DFT results

Calculations on the Ti adatom defect in free-standing monolayer MoTe2 (2H phase) with dielectric-dependent range-separated hybrid r²SCAN yield a most stable charge state for EF at midgap of 1 e, an upper end of the range of stable charges of 2 e and a minimum stable defect charge q_min of -1 e.

Calculations on Cr_S in free-standing monolayer 2H-MoS2 with rev-vdW-DF2 yield a most stable charge state for EF at midgap of 0.00 e.